First-principles data

## ordered Hg0.5Cd0.25Zn0.25S [I-42m]
r2SCAN results
effective hole mass parallel to the ab plane: 0.70 m0
hole effective mass along the c axis: 0.77 m0